{"compound": "Ba2CdZnO2S2", "space_group": "P3m1, No. 156", "system": "(11-20) surface, 8.2 Å film", "method": "HSE06", "computed direct gap Eg,dir [eV]": 3.386}
{"compound": "Cu2CrS4 (copper chromium sulfide)", "space_group": "I-42m, No. 121", "method": "HSE12s", "computed direct gap Eg,dir [eV]": 1.429, "directionally averaged hole effective mass (harmonic mean) [m_e]": 0.676}
{"compound": "Na2TlPO4", "space_group": "I-42m", "system": "(100) surface, 14.1 Å film", "method": "PBEsol", "computed direct gap Eg,dir [eV]": 2.431}
{"compound": "CoAlCl6 (cobalt aluminum chloride)", "space_group": "C2, No. 5", "system": "two-dimensional structure, 3 layers", "method": "GW (G0W0 from r²SCAN)", "computed direct gap Eg,dir [eV]": 4.258}
{"compound": "La2NSeF", "space_group": "C2/m", "method": "r²SCAN+SOC", "computed direct gap Eg,dir [eV]": 2.670}
{"compound": "ZnGaSnSb3 (zinc gallium tin antimonide)", "space_group": "Imm2, No. 44", "system": "(010) surface, 8.9 Å film", "method": "HSE06", "computed direct gap Eg,dir [eV]": 0.467}
{"compound": "La2SeF2Cl2", "space_group": "R-3m, No. 166", "system": "two-dimensional structure, 1 layer", "method": "HSE06+D3", "computed direct gap Eg,dir [eV]": 3.782, "directionally averaged hole effective mass (harmonic mean) [m_e]": 0.588}
{"compound": "MgZn2N2", "space_group": "P-3m1", "method": "r2SCAN", "computed direct gap Eg,dir [eV]": 0.691}
{"compound": "CaSn2S5 (calcium tin sulfide)", "space_group": "Pmmn, No. 59", "system": "two-dimensional structure, 2 layers", "method": "HISS", "computed direct gap Eg,dir [eV]": 2.824, "directionally averaged hole effective mass (harmonic mean) [m_e]": 0.658}
{"compound": "Sb4STe5", "space_group": "C2/m, No. 12", "method": "HSE06+D3", "computed direct gap Eg,dir [eV]": 0.259}
{"compound": "MgLuAlO4 (magnesium lutetium aluminum oxide)", "space_group": "R3m, No. 160", "system": "(11-20) surface, 5.0 Å film", "method": "HSE06", "computed direct gap Eg,dir [eV]": 4.533}
{"compound": "Hg2As3Br", "space_group": "C2/c, No. 15", "system": "(100) surface, 8.0 Å film", "method": "HISS", "computed direct gap Eg,dir [eV]": 2.476}